2H-WSe2 (space group P63/mmc), Ta on W's site next to interstitial H, 2H polytype, at the measured lattice, charge 0 | r²SCAN (remark: such values missed their lab check, which had only other elements) | initial-state chemical shift of the Se 3d binding energy with respect to the defect-free host, averaged over 4 atoms located 2.4 Å from the center of the defect: -0.14 eV | initial-state chemical shift of the W 4f binding energy with respect to the defect-free host, averaged over 2 atoms located 2.5 Å from the center of the defect: 0.30 eV | initial-state chemical shift of the Se 3d binding energy with respect to the defect-free host, averaged over 2 atoms located 3.3 Å from the center of the defect: 0.14 eV | initial-state chemical shift of the Se 3d binding energy with respect to the defect-free host, averaged over 2 atoms located 3.4 Å from the center of the defect: -0.24 eV | initial-state chemical shift of the W 4f binding energy with respect to the defect-free host, averaged over 2 atoms located 3.4 Å from the center of the defect: -0.06 eV | initial-state chemical shift of the W 4f binding energy with respect to the defect-free host, averaged over 2 atoms located 4.2 Å from the center of the defect: -0.11 eV
zinc(II) selenide, In atom occupying a Zn lattice site complexed with an Al atom occupying a Zn lattice site, charge 0 | r²SCAN (remark: such values missed their lab check, which had only other elements) | ΔE_B(Se 3d) w.r.t. perfect bulk (initial-state approx., 1 atom, 2.2 Å from defect center): -0.39 eV | initial-state chemical shift of the Se 3d binding energy with respect to the defect-free host, averaged over 2 atoms located 3.1 Å from the center of the defect: -0.17 eV | initial-state chemical shift of the Zn 2p binding energy with respect to the defect-free host, averaged over 2 atoms located 3.4 Å from the center of the defect: 0.07 eV | initial-state chemical shift of the Se 3d binding energy with respect to the defect-free host, averaged over 2 atoms located 3.4 Å from the center of the defect: 0.25 eV | ΔE_B(Se 3d) w.r.t. perfect bulk (initial-state approx., 1 atom, 3.7 Å from defect center): -0.42 eV | ΔE_B(Se 3d) w.r.t. perfect bulk (initial-state approx., 1 atom, 4.0 Å from defect center): 0.07 eV